First-principles data

We ran r2SCAN meta-GGA on Ti₄BeN₂ (#63) and found that its ħω_p (r²SCAN) is 3.12 eV, its ρ(300 K) for 8 nm × 8 nm wire from r2SCAN is 29.7 uOhm cm, its electrical resistivity due to phonon scattering at 77 K, calculated with Ziman's formula and the r2SCAN functional is 2.17 uOhm cm, its τ_Drude (300 K, r2SCAN) is 15.5 fs, its phonon-limited temperature coefficient of resistivity α (r2SCAN, 300 K) is 0.447 % per K and its resistivity anisotropy ρ_max/ρ_min (r2SCAN) is 2.55.

When Y₂IrZn (#11) is calculated with r2SCAN meta-GGA, the ħω_p (r²SCAN) is 3.49 eV, the ρ(300 K) for 8 nm × 8 nm wire from r2SCAN is 44.6 uOhm cm, the ρ_ph(77 K) from Ziman's resistivity formula is 9.52 uOhm cm, the τ_Drude (300 K, r2SCAN) is 8.4 fs, the phonon-limited temperature coefficient of resistivity α (r2SCAN, 300 K) is 0.347 % per K and the resistivity anisotropy ρ_max/ρ_min (r2SCAN) is 2.49.